Simulation summary

Task: estimate the rMS-RPBEl result for a (0 1 0)-oriented AgCdGaTe3 surface [Cm] (8.9 Å slab).
Answer: ionization energy 5.06 eV

Task: estimate the DFT-PBEsol result for a (0 1 0)-oriented FeAsTe surface [P2_1/c] (6.0 Å slab).
Answer: ionization energy 4.93 eV

Task: estimate the HSE12 result for the (001) surface of ullmannite-type IrSbSe [P213] (6.2 Å film).
Answer: ionization energy 5.36 eV

Task: estimate the HSE03 result for a (0 1 0)-oriented Sr2ScNbO6 surface [P2_1/c] (5.7 Å slab).
Answer: ionization energy 5.65 eV

Task: estimate the optPBE-vdW result for a (0 0 1)-oriented β-PbO2 surface [P4_2/mnm] (5.1 Å slab).
Answer: ionization energy 6.50 eV

Q: What does rVV10 give for a sheet of PbZnTe2 [P3m1] (2 layers thick)?
A: The ionization energy is 5.34 eV.

Task: estimate the v2-sregTM result for a sheet of PdP2S6 [C2] (layer count 1).
Answer: ionization energy 6.29 eV

Q: What does DFT-r2SCAN give for a neutral Te monovacancy in a sheet of TeAsCl (36 atoms/cell) (remark: doubtful)?
A: The ionization energy is 6.30 eV.

Q: What does HISS give for a (0 0 1)-oriented KAuI4 surface [P2_1/c] (20.3 Å slab)?
A: The ionization energy is 6.42 eV.

Task: estimate the DFT (LDA) result for a (1 0 0)-oriented LaInOSe2 surface [P4/nmm] (4.1 Å slab).
Answer: ionization energy 5.45 eV

Q: What does PBEsol+D3(BJ) give for a (11-20) film of HgZn2S3 (film thickness ~8 Å, plane indexed on the ordered lattice)?
A: The ionization energy is 5.91 eV.

Task: estimate the DFT (LDA) result for a (0 1 0)-oriented Rb2Cu2ZrS4 surface [C2/m] (3.8 Å slab).
Answer: ionization energy 4.16 eV

Q: What does DFT (LDA) give for a sheet of ZnTe [R-3m] (3 layers thick)?
A: The ionization energy is 4.98 eV.
Experimentally, ZnTe (F-43m) has an ionisation energy of 5.79 eV.

Q: What does DFT (LDA) give for a (0 0 1)-oriented SrSnF6 surface [Fm-3m] (8.7 Å slab)?
A: The ionization energy is 9.52 eV.

Q: What does DFT-HSE06 give for the (110) surface of LaHS2 [P21/m] (10.1 Å film)?
A: The ionization energy is 4.73 eV.

Q: What does rev-vdW-DF2 give for a sheet of NbSe2Cl2 [P-1] (2 layers thick)?
A: The ionization energy is 5.36 eV.